DFT results

PBEsol predicts that Co2CuSi2 (No. 127) has a C33 of 420.7 GPa, a C44 of 98.46 GPa, a Hill-averaged Poisson ratio of 0.310, an isotropic aggregate VP of 6.912 km s⁻¹, a transverse wave speed cT in a polycrystalline solid of 3.627 km s⁻¹ and a Debye temperature (elastic) of 543.1 K. PBEsol gives HfOSTi (No. 186) a C33 of 292.7 GPa, a C44 of 124.2 GPa, a Hill-averaged Poisson ratio of 0.295, an isotropic aggregate VP of 5.889 km s⁻¹, a transverse wave speed cT in a polycrystalline solid of 3.176 km s⁻¹ and a Debye temperature (elastic) of 451.1 K. PBEsol gives Cl2Na4O (No. 139) a C33 of 60.43 GPa, a C44 of 13.50 GPa, a Hill-averaged Poisson ratio of 0.259, an isotropic aggregate VP of 4.933 km s⁻¹, a transverse wave speed cT in a polycrystalline solid of 2.813 km s⁻¹ and a Debye temperature (elastic) of 344.1 K. PBEsol predicts that AgRbS (No. 187) has a C33 of 44.47 GPa, a C44 of 14.34 GPa, a Hill-averaged Poisson ratio of 0.276, an isotropic aggregate VP of 3.634 km s⁻¹, a transverse wave speed cT in a polycrystalline solid of 2.021 km s⁻¹ and a Debye temperature (elastic) of 225.6 K. PBEsol predicts that Ni4GaAl3 (P4/mmm) has a C33 of 220.3 GPa, a C44 of 117.2 GPa, a Hill-averaged Poisson ratio of 0.321, an isotropic aggregate VP of 6.288 km s⁻¹, a transverse wave speed cT in a polycrystalline solid of 3.228 km s⁻¹ and a Debye temperature (elastic) of 473.4 K. PBEsol gives ordered W2.5Mo0.5Si (No. 115) a C33 of 547.6 GPa, a C44 of 124.9 GPa, a Hill-averaged Poisson ratio of 0.283, an isotropic aggregate VP of 5.673 km s⁻¹, a transverse wave speed cT in a polycrystalline solid of 3.119 km s⁻¹ and a Debye temperature (elastic) of 423.1 K. PBEsol gives Al2Ga3InN6 (No. 115) a C33 of 252.7 GPa, a C44 of 133.6 GPa, a Hill-averaged Poisson ratio of 0.276, an empirical Vickers hardness estimate of 14.47 GPa, an isotropic aggregate VP of 7.523 km s⁻¹ and a transverse wave speed cT in a polycrystalline solid of 4.184 km s⁻¹. PBEsol predicts that As7B4Ga3 (No. 160) has a C33 of 240.6 GPa, a C44 of 58.17 GPa, a Hill-averaged Poisson ratio of 0.219, an empirical Vickers hardness estimate of 10.07 GPa, an isotropic aggregate VP of 5.889 km s⁻¹ and a transverse wave speed cT in a polycrystalline solid of 3.531 km s⁻¹. PBEsol gives Ge2RhRuSr2 (No. 115) a C33 of 34.92 GPa, a C44 of 29.18 GPa, a Drude plasma energy ħω_p averaged over directions of 3.011 eV, a free-carrier plasma energy in the ab plane of 2.865 eV, a c-axis Drude plasma frequency of 3.284 eV and a bulk resistivity × MFP, directional mean of 20.77 10⁻¹⁶ Ω m². PBEsol gives Pd6SiY (No. 123) a C33 of 225.6 GPa, a C44 of 78.10 GPa and a Hill-averaged Poisson ratio of 0.370. PBEsol predicts that SrCaAg2P2 (P-3m1) has a C33 of 79.71 GPa, a C44 of 34.85 GPa, a Hill-averaged Poisson ratio of 0.251, an isotropic aggregate VP of 4.783 km s⁻¹, a transverse wave speed cT in a polycrystalline solid of 2.759 km s⁻¹ and a Debye temperature (elastic) of 329.1 K. PBEsol gives AlAsCdSe (No. 160) a C33 of 116.9 GPa, a C44 of 22.57 GPa, a Hill-averaged Poisson ratio of 0.314, an isotropic aggregate VP of 4.460 km s⁻¹, a transverse wave speed cT in a polycrystalline solid of 2.321 km s⁻¹ and a Debye temperature (elastic) of 263.9 K.